Computed values

A neutral Ti-on-Cu antisite (TiCu) (site 2 of 2) in Ti5Cu3 (P4/mmm, No. 123) (32-atom cell, Cu-rich) was studied in MS-B86bl (remark: doubtful: it includes the strain energy of another functional's geometry), where its formation energy equals 1.05 eV.

The neutral Al vacancy (VAl) in MgHfAl2 (P4/mmm, No. 123) (32-atom cell, from the pure elements) was studied in HSE06 (remark: doubtful: it includes the strain energy of another functional's geometry), where its formation energy equals 1.93 eV.

the HfZr2NbN4(11-20) surface (R-3m, No. 166) (6.4 Å film) was studied in HSE06, where its theoretical band gap equals 0.00 eV.

the K3F2Br(100) surface (Immm, No. 71) (4.3 Å film) was studied in r²SCAN, where its electron affinity equals 0.71 eV.

C substituting for N (next to 1 In, 3 Sc and 2 Y) in Y2Sc3In3N8 (Cmm2) (1 in 16) was studied in GGA-PBEsol, where its net spin moment of the cell equals 1 μB and its largest spin moment on one atom equals 0.420 μB.

Within GGA-PBEsol, Sc5CoNi4 (P4/mmm) is found to have a lattice constant a of 3.114 Å, a lattice constant c of 15.56 Å, a density of 5.707 g/cm³, a mean distance to the nearest neighbour of 2.691 Å and a shortest distance between two atoms of 2.676 Å.

Within r2SCAN-L, a neutral Mo vacancy (12-fold site) in WMo (R3) (32-atom cell, Mo-rich) (remark: doubtful: it includes the strain energy of another functional's geometry) is found to have a formation energy of 3.40 eV.

Sn2PtS4Se2 (Cm, No. 8) was studied in PET-OMat-S+D3(BJ) (machine-learned potential) (remark: doubtful: it relaxed to a cell whose proportions differ from the given one's by over 8%), where its volume equals 21.5 Å³/atom.

Neutral H in an interstitial position (H_i) in Ru6Pt (C2/m, No. 12) (35-atom cell, Ru-rich) was studied in HSE06 (remark: doubtful: it includes the strain energy of another functional's geometry), where its formation energy equals -0.01 eV.

the NaBa2RuO6(110) surface (Fm-3m, No. 225) (11.6 Å film) was studied in r²SCAN, where its density of states within about 0.2 eV of the Fermi level equals 0.390 states/eV per atom, its spin polarisation near the Fermi level equals 99.44 % and its largest spin moment on one atom equals 0.694 μB.

Within r2SCAN+D3(BJ), a neutral B vacancy in Al3BN2P2 (P-4m2) (64-atom cell, from the pure elements) is found to have a formation energy of 2.74 eV.

A neutral In-on-Ga antisite (site 1 of 4) in InGa4Al3N8 (P3m1) (48-atom cell, from the pure elements) was studied in HSE06 (remark: doubtful: it includes the strain energy of another functional's geometry), where its formation energy equals 1.62 eV.

Within GGA-PBEsol, Al2YBiO6 (Cm, No. 8) is found to have a theoretical band gap of 2.53 eV.

Within r²SCAN, ordered La3MnIn0.5Ga0.5S7 (P3, No. 143) (remark: not the ground state) is found to have a volume of 23.6 Å³/atom.

Mg substituting for Ag in stannite Ag2CdGeSe4 (I-42m) (1 in 8) was studied in HSE06 (remark: doubtful: it includes the strain energy of another functional's geometry), where its substitution energy equals -1.18 eV.

TaV2Pt (Ama2, No. 40) was studied in MACE-MPA-0 (machine-learned potential), where its formation energy equals -0.43 eV/atom.